{"compound": "ScTiO", "space_group": "No. 129", "method": "r2SCAN", "shear modulus [GPa]": 75, "Young's modulus [GPa]": 193}
{"compound": "Tb2PtAl6Si4", "space_group": "R-3m", "method": "r2SCAN", "shear modulus [GPa]": 55, "Young's modulus [GPa]": 137}
{"compound": "CaBi4S7", "space_group": "No. 12", "method": "r2SCAN+rVV10", "shear modulus [GPa]": 24, "Young's modulus [GPa]": 60}
{"compound": "Sc4O4SeS2", "space_group": "No. 7", "method": "r2SCAN", "shear modulus [GPa]": 47, "Young's modulus [GPa]": 124}
{"compound": "Mg2RhGe", "space_group": "No. 194", "method": "r2SCAN", "shear modulus [GPa]": 57, "Young's modulus [GPa]": 143}
{"compound": "MgZnSnO4", "space_group": "No. 91", "method": "r2SCAN+rVV10", "shear modulus [GPa]": 75, "Young's modulus [GPa]": 194}
{"compound": "Fe8In2Sn", "space_group": "No. 12", "method": "r2SCAN", "shear modulus [GPa]": 51, "Young's modulus [GPa]": 135}
{"compound": "Sc2InTe", "space_group": "No. 194", "method": "r2SCAN", "shear modulus [GPa]": 31, "Young's modulus [GPa]": 80}
{"compound": "CdMn7O12", "space_group": "Im-3", "method": "r2SCAN", "shear modulus [GPa]": 82, "Young's modulus [GPa]": 219}
{"compound": "Zr2AgCd", "space_group": "No. 99", "method": "r2SCAN", "shear modulus [GPa]": 36, "Young's modulus [GPa]": 95}
{"compound": "Ag5Cr2F12", "space_group": "No. 2", "method": "r2SCAN", "shear modulus [GPa]": 8, "Young's modulus [GPa]": 23}
{"compound": "Na2PdO2", "space_group": "No. 71", "method": "r2SCAN", "shear modulus [GPa]": 28, "Young's modulus [GPa]": 75}
{"compound": "B8 beryllium selenide", "method": "r2SCAN", "shear modulus [GPa]": 21, "Young's modulus [GPa]": 60}
{"compound": "MnTaO4", "space_group": "P-1", "method": "r2SCAN+U", "shear modulus [GPa]": 81, "Young's modulus [GPa]": 211}
{"compound": "AgZnGaS3", "space_group": "I-42d", "method": "r2SCAN", "shear modulus [GPa]": 26, "Young's modulus [GPa]": 69}
{"compound": "CuIn5S8", "space_group": "No. 216", "method": "r2SCAN", "shear modulus [GPa]": 29, "Young's modulus [GPa]": 77}
{"compound": "Ta2Au", "space_group": "No. 136", "method": "r2SCAN", "shear modulus [GPa]": 94, "Young's modulus [GPa]": 247}
{"compound": "indium metaphosphate", "space_group": "No. 9", "method": "r2SCAN", "shear modulus [GPa]": 36, "Young's modulus [GPa]": 86}
{"compound": "Gd3YO6", "space_group": "Ia-3", "method": "r2SCAN", "shear modulus [GPa]": 60, "Young's modulus [GPa]": 158}
{"compound": "ZrSnF6", "space_group": "No. 13", "method": "r2SCAN+rVV10", "shear modulus [GPa]": 27, "Young's modulus [GPa]": 69}
{"compound": "rocksalt titanium monoxide", "method": "r2SCAN", "shear modulus [GPa]": 72, "Young's modulus [GPa]": 192}
{"compound": "HgIn2Se3", "space_group": "No. 160", "method": "r2SCAN+rVV10", "shear modulus [GPa]": 11, "Young's modulus [GPa]": 30}
{"compound": "mullite-type Bi2Fe4O9", "method": "r2SCAN", "shear modulus [GPa]": 45, "Young's modulus [GPa]": 115}
{"compound": "MnCuGa", "space_group": "P63/mmc", "method": "r2SCAN", "shear modulus [GPa]": 67, "Young's modulus [GPa]": 169}